Computed values

Crystal & Symmetry & Case & Functional & Remark & Result \\
\hline
one H$_{2}$ molecule on a freestanding h-BN monolayer with one hydrogen-passivated nanopore (a six-atom hexagon removed, 6 rim atoms, one H per rim atom) & - & saddle-point configuration for penetration & r2SCAN+rVV10 & - & centre-of-mass distance to the sheet's mid-plane 0.11 Å; lateral offset d$_{∥}$ of the centre of mass relative to the defect centre 0.17 Å; acute angle between the molecule's axis and the sheet's normal 4 degrees; Bader charge of the molecule 0.01 e; shortest distance from the molecule's H to the sheet's H 1.85 Å; H-H bond length in the molecule 0.738 Å \\
(101)-oriented α-cristobalite SiO$_{2}$ with a single-silanol surface concentration of 4.9 × 10¹⁴ cm⁻² & - & C atom (bonded to 3 H and C; one of 6 alike) of intact adsorbed Al(iBu)3, 0.61 nm⁻² coverage & PBEsol ΔSCF on r2SCAN+rVV10 geometries & its lab check passed, but had no case like this & C 1s XPS peak position on a binding-energy scale zeroed at the adsorbate-free surface's vacuum level and calibrated with one measured line 289.53 eV \\
O_i point defect near the interface of a-HfO$_{2}$ on a-SiO$_{2}$ & - & defect bonded to 1 Hf and 1 Si at q = 0 and to 2 Hf and 1 Si at q = -2, located in amorphous SiO$_{2}$ 0.7 Å from interface 2 & DFT-HSE06 & one site in one model; its depth differs with its charge & total spin magnetization in charge state -1 1 μB; shortest bond length of the O atom, to Si, charge state -1 1.61 Å; IAO charge of the O atom, charge state -1 -0.85 e; Hirshfeld spin population of the most spin-polarized atom, O, charge state -1 0.65 μB \\
amorphous In-Ga oxide (In:Ga = 1:5) & - & Ga atom (neighbours O at 1.83, 1.91 and 1.91 Å; nearest metal Ga at 3.04 Å; 1.8 Å from the defect) with the most spin in its sphere at an O vacancy (charge +1; the missing O was bonded to 3 Ga; nearest metals Ga at 1.8 Å, Ga at 1.8 Å, Ga at 2.1 Å, Ga at 3.6 Å and Ga at 3.7 Å) & DFT-r2SCAN & not checked against measurements; a learned potential made the glass; this method's Ga and In couplings were 30 to 70% too small in two measured radicals; the isotropic part lacks core polarization; this form is never the stable one in HSE06 & isotropic hyperfine coupling a$_{iso}$ of gallium-69 2462 MHz; gallium-69 principal hyperfine value of least magnitude 2395 MHz; ⁶⁹Ga hyperfine tensor eigenvalue of second-largest magnitude 2398 MHz; ⁶⁹Ga HFC tensor principal value of greatest magnitude 2592 MHz \\
gas-phase electron-impact dissociative ionization BaF$_{2}$ + e⁻ → F⁺ + BaF + 2e⁻ & - & - & PBE0-D3(BJ)//ωB97X-D3(BJ) & not checked against measurements & thermochemical threshold E$_{th}$(0 K) 23.33 eV \\
Rh (rhodium metal) & Fm$\bar{3}$m, cubic & H–vacancy complex, H at a site neighboring 3 Rh & DFT-r2SCAN & - & lowest of the three local vibrational mode energies of H (host atoms fixed) 97 meV; energy quantum of the second-highest of the three localised hydrogen vibrations with the host held fixed 97 meV; highest vibrational mode energy ħω of H (host atoms fixed) 141 meV \\
initially clean GaN(10$\bar{1}$0) with 6.1 adsorbed HCl molecules per nm² & - & 0.99 nm² surface cell & r2SCAN+rVV10 & - & mean net atomic charge (Bader) of added H with 1 N neighbors 0.42 e; mean bonded H-N interatomic distance, added H attached to 1 N 1.026 Å \\
Cl on O's site in amorphous In-Ga-Zn oxide (In:Ga:Zn = 2:1:1) & - & - & HISS & a learned potential made the glass; not checked against measurements & standard deviation over sites of the reaction energy for filling the O vacancy from ½Cl$_{2}$ (charge 0 when empty, +1 when filled, Fermi level at the CBM) 0.51 eV; standard deviation over sites of the reaction energy for filling the O vacancy from ½Cl$_{2}$ (charge +2 when empty, +1 when filled, Fermi level at the CBM) 0.74 eV \\
MoP$_{4}$ (molybdenum tetraphosphide) & C2/c, monoclinic & crystal structure from r2SCAN, cell edges a, c, b in order of increasing length & LAK & its Fermi surface is small, so slight doping could change this greatly & v$_{F}$ (Fermi-surface average) 2.82 ×10⁵ m/s \\
the aqueous cleavage of the Si-Si bond of Si(OH)3-SiH3 (a cluster model of silicon) by F⁻ & - & 4 further explicit waters, etchant at 1 mol/L, associative path & ωB97M-V/SMD//B3LYP-D4 & this method missed its lab check; the change with temperature is unreliable & effective activation Gibbs energy at 80 °C (maximum rise above the lowest preceding minimum, reactants included) 51.8 kJ mol⁻¹; log10(k$_{Eyring}$/s⁻¹) per bond at 80 °C with 1 mol/L etchant 5.2 \\
hexagonal lanthana & P$\bar{3}$m1, trigonal & substitutional Y impurity at the La site, most favourable atomic arrangement for each defect charge & DD-r2SCAN & not checked against measurements & minimum principal component of the elastic dipole tensor for q = 0 (positive = expansive) -6.8 eV; intermediate principal elastic dipole component, charge 0 (sign convention: positive = expansive) -6.8 eV; P$_{1}$ in the 0 charge state (elastic dipole principal values ordered P$_{1}$ ≥ P$_{2}$ ≥ P$_{3}$, positive for dilatation of the crystal) -4.6 eV \\
clean Ru(0001) & - & thiophene adsorbed, 1.01 nm² supercell & r2SCAN+rVV10 & - & adsorption energy for molecular (undissociated) adsorption, negative if favourable -2.95 eV \\
diamond cubic Si & Fd-3m & interstitial Sc, charge +2, spin 1/2, about C3v symmetry, nucleus: Si with 4 Si at 2.33 to 2.48 Å and 1 Sc at 2.49 Å, 2.49 Å from the atom with the most spin & r2SCAN on HSE06 geometries & the isotropic part lacks core polarization & isotropic hyperfine interaction with the ²⁹Si nucleus -60.7 MHz; A$_{dip}$(²⁹Si) (A∥ = A$_{iso}$ + 2A_dip) -4.15 MHz \\
free-standing single layer of 1T-HfS$_{2}$ with one adsorbed sodium atom & - & - & r2SCAN+rVV10 & a shallow level, mostly set by the cell's size; depends on the cell's size; such values missed their lab check & trap level E$_{t}$ − E$_{v}$ (+1/0) 1.40 eV; trap depth E$_{c}$ − E$_{t}$ (+1/0) 0.22 eV; vacuum-aligned ε(+1/0) -5.31 eV \\
Ce-substituted Hf$_{0.5}$Zr$_{0.5}$O$_{2}$ with the tetragonal P42/nmc structure and an Ce cation fraction of 12.5% & - & in-plane cell vectors of the polar phase's (001) plane scaled by -2% biaxial strain, own orientation of lowest energy, one special quasi-random Hf$_{14}$Zr$_{14}$Ce$_{4}$O$_{64}$ cell & DFT-r2SCAN & the same calculation in r2SCAN+rVV10 missed its lab check; the tetragonal cell is distorted, and is tetragonal only on average & direction-averaged clamped-strain static permittivity 33.2; out-of-plane static permittivity at constant strain, with the four-fold axis perpendicular to the film 20.7; lowest principal clamped static permittivity ε^S 20.7; intermediate principal value of the clamped static dielectric tensor 34.0; highest principal component of the static clamped-strain permittivity 45.0 \\
gas-phase dissociative ionization e⁻ + CuCl(vtms) → Cu(vtms)⁺ (rearranged) + Cl + 2 e⁻ & - & vtms: vinyltrimethylsilane & r2SCAN-D4//ωB97X-D3(BJ) & not checked against measurements & thermochemical threshold E$_{th}$(0 K) 10.80 eV \\
bare WC(0001), ending in W & - & bis(ethylcyclopentadienyl)ruthenium adsorbed on a full inhibitor layer of aniline (bound by aniline → C6H6N* + ½ H2; 3.4 per nm²), less one molecule per cell,, 0.88 nm² supercell & rev-vdW-DF2//r2SCAN+rVV10 & not checked against measurements; crowded by its periodic images & adsorption energy for molecular (undissociated) adsorption, negative if favourable -1.21 eV \\
α-Al2O3 & R-3c & Na on Al's site, charge -2 & DFT-r2SCAN & - & mean Bader charge per atom for 3 O atoms lying 2.0 Å from the defect center -1.65 e; mean Bader charge per atom for 3 O atoms lying 2.2 Å from the defect center -1.66 e; Al Bader charge (one atom, 2.7 Å from the defect center) 2.52 e; mean Bader charge per atom for 3 Al atoms lying 2.8 Å from the defect center 2.52 e; mean Bader charge per atom for 3 Al atoms lying 3.1 Å from the defect center 2.52 e; mean Bader charge per atom for 2 O atoms lying 3.2 Å from the defect center -1.69 e \\
gas-phase dissociative ionization e⁻ + Zr(MeCp) → Zr + MeCp⁺ + 2 e⁻ & - & - & PBE0-D3(BJ)//ωB97X-D3(BJ) & not checked against measurements; a ground state's spin is unsure; an atom's spin-orbit lowering may be too small & thermochemical threshold E$_{th}$(0 K) 12.25 eV \\
beta-silicon nitride & - & complex of a substitutional C impurity at the N site and a substitutional C impurity at the Si site, charge -1, Cs symmetry, atom: one of the defect's two C, with 1 C and 2 N as neighbours & DFT-r2SCAN & further local modes may be missing & largest principal self-force constant with all other atoms frozen 60.3 eV/Å²; on-site force constant along the intermediate principal axis (all other atoms fixed) 33.1 eV/Å²; smallest eigenvalue of the on-site force-constant matrix with all other atoms held fixed 13.9 eV/Å² \\
amorphous In-Ga-Zn-O (In:Ga:Zn = 1:1:4) & - & Zn atom (bonded to 4 O; 3.20 Å from the defect) at an O vacancy (charge +2; the missing O was bonded to 1 In and 3 Zn; nearest metals In at 2.0 Å, Zn at 2.4 Å, Zn at 2.4 Å, Zn at 2.5 Å and Zn at 3.1 Å) & DFT-r2SCAN & not checked against measurements; a learned potential made the glass; without the cell's charged background, about 0.2 eV higher per unit of positive charge; with the core hole its sign may differ & ΔE$_{B}$(Zn 1s, initial state) with respect to the pristine-film Zn average -0.25 eV; defect-induced initial-state shift in the Zn 1s binding energy of the same atom -0.06 eV \\
P21/c monoclinic phase of HfO$_{2}$ with Al dopants at 6.25% of cation sites and charge-neutralizing O vacancies at 1.56% of sites & - & in-plane cell vectors of the polar phase's (001) plane scaled by +2% biaxial strain, own orientation of lowest energy, one special quasi-random Hf$_{30}$Al$_{2}$O$_{63}$ cell & r2SCAN+rVV10 & - & cell volume per cation 34.16 Å^3; average in-plane stress (positive = tensile, negative = compressive) 0.5 GPa \\
Ti-site Ru at the (131) twin boundary in the C54 phase of TiSi$_{2}$ & - & substituting on the most open Ti site, one solute atom per 0.73 nm², with a the shortest axis and c the longest & DFT-r2SCAN & not checked against measurements & solute segregation energy, referenced to a substitutional site in bulk TiSi$_{2}$ (negative values favour segregation) -0.06 eV \\
H2 adsorbed on hydroxylated wurtzite ZnO(10-10), with 3.0 terminal OH, 3.0 bridging OH and 3.0 H2O per nm² & - & coverage 0.75 per nm², intact & r2SCAN+rVV10 & - & shortest nonbonded H···Zn distance between adsorbate H and surface Zn 3.12 Å; maximum adsorption-induced H–H bond length change 0.005 Å \\
fcc Cu(111) roughened by a half-monolayer strip of its own atoms between two straight steps & - & steps about 13.1 Å apart, 66 Å² surface cell & PBEsol + Boltzmann transport & the same calculation in r2SCAN missed its lab check & non-specularity 1 − p of electron scattering (0 if specular) 0.348; one surface's contribution to (ρ − ρ$_{0}$)d in a thick film, averaged over all current directions 4.03 μΩ cm nm; thickness times the resistivity added by one surface of a thick film, for [10$\bar{1}$] current running along the steps 2.57 μΩ cm nm; excess resistivity–thickness product per surface in the thick-film limit, with current along [1$\bar{2}$1] normal to the step edges 5.47 μΩ cm nm \\
an isolated pair of neutral Si and Sn atoms & - & lowest electronic state found, head-on collision, by centre-of-mass energy & scalar-relativistic r2SCAN & not checked against measurements & r$_{min}$(E = 1000 eV) 0.549 Å; r$_{min}$(E = 3000 eV) 0.3713 Å \\
the gas-phase ion-pair formation e⁻ + POI → PO⁺ + I⁻ + e⁻ & - & - & B2GP-PLYP-D3(BJ)//ωB97X-D3(BJ) & not checked against measurements & thermochemical threshold E$_{th}$(0 K) 7.75 eV \\
MoO(PhEt) adsorbed on Mo(111) & - & PhEt: ethylbenzene & optB88-vdW//rev-vdW-DF2 & the same calculation in rev-vdW-DF2 missed its lab check & formation energy referenced to solid Mo and gas-phase CH$_{4}$, H$_{2}$O and H$_{2}$ 3.85 eV \\
metathesis reaction Al(CH$_{3}$)$_{2}$Cl + AlI$_{3}$ → Al(CH$_{3}$)$_{2}$I + AlClI$_{2}$ in the gas phase & - & - & PW6B95-D3(BJ)//ωB97X-D3(BJ) & not checked against measurements & H(products) − H(reactants) at 298 K 4.7 kJ mol⁻¹ \\
transition state 2 for aqueous-phase rupture of the Si–N bond by H₂O with H$_{2}$SO$_{4}$ assistance in a Si(NH$_{2}$)$_{2}$(OH)-NHSiH$_{3}$ cluster representing silicon nitride & - & 3 further explicit waters, etchant at 1 mol/L, its parts already together, associative path; at this point: H transfer & ωB97M-V/SMD//B3LYP-D4 & - & Wiberg bond index of the Si–N bond to the leaving group 0.81; intrinsic atomic orbital (IAO) charge on the Si center 1.79 e; leaving N atom charge (IAO) -1.18 e \\
rock-salt MgO with 4 Ba for Mg in 16 formula units & - & one quasi-random cell, stress-free, space group P1 & r2SCAN+rVV10 & not checked against measurements; the rock-salt cell is probably only metastable; the rock-salt cell is partly reconstructed & average Ba bond length 2.609 Å; min. Ba bond length 2.395 Å; effective coordination number (ECoN) of Ba 5.4; largest Ba displacement magnitude u$_{max}$ from ideal positions 0.44 Å; average Mg bond length 2.070 Å; min. Mg bond length 1.912 Å \\
the gas-phase dissociative ionization e⁻ + BFBr2 → BBr2 + F⁺ + 2 e⁻ & - & - & CCSD(T)//ωB97X-D3(BJ) & not checked against measurements & thermochemical threshold E$_{th}$(0 K) 24.33 eV \\